NaSi$_5$As$_2$ [C2/m, #12] | r²SCAN | volume per atom: 22.3 Å^3/atom